DFT results

r²SCAN predicts that Fe2Co3Si (Cmmm) has a particle elongation (Gibbs–Wulff construction) of 1.018, a Wulff shape flatness of 1.04, a mean surface energy of the equilibrium morphology of 2.40 J/m2, a formation energy E_f of 5 nm NPs of -0.091 eV/atom and a Wadell sphericity of the Wulff polyhedron of 0.93. r2SCAN+rVV10 gives Sc2RuZn3 (R-3m, rhombohedral) a ΔH_f of -0.46 eV/atom. r²SCAN predicts that CoSb2-type iridium dinitride has a magnetic moment of 0.00 Bohr magnetons per atom. r²SCAN gives Ho2RuIr3 (P63/mmc, hexagonal) (remark: 4f levels left out) a calculated E_g of 0.00 eV.